Simulation summary

crystal & system & theory & remark & result \\
\hline
low-density a-InGaZnO$_4$ (ρ = 5.24 g/cm³) & O atom (bonded to 2 In and 1 Ga at 1.83 to 2.11 Å), non-defective cell, melt-quench realization 8 & DFT (r2SCAN) & such values missed their lab check; a learned potential made the glass & quadrupole coupling C_Q of ¹⁷O 4.80 MHz; field-gradient asymmetry η 0.16 \\
amorphous In-Ga-Zn-O (In:Ga:Zn = 10:1:1) & O atom (bonded to 3 In and 1 Zn; 3.34 Å from the defect) at an O vacancy (charge 0; the missing O was bonded to 4 In; nearest metals In at 1.9 Å, In at 2.1 Å, In at 2.3 Å, In at 2.3 Å and In at 3.4 Å) & HSE06 on r²SCAN geometries & such values missed their lab check; a learned potential made the glass & quadrupole coupling C_Q of ¹⁷O 2.51 MHz \\
amorphous In-Ga-Zn oxide (In:Ga:Zn = 5:1:6) & O atom (bonded to 1 In and 3 Zn; 3.24 Å from the defect) at an O vacancy holding one H (charge +1; as H on metal; the missing O was bonded to 1 In, 1 Ga and 2 Zn; nearest metals Ga at 1.8 Å, Zn at 2.0 Å, In at 2.1 Å, Zn at 2.7 Å and Zn at 3.0 Å) & LAK on r²SCAN geometries & such values missed their lab check; a learned potential made the glass & quadrupole coupling C_Q of ¹⁷O 2.64 MHz \\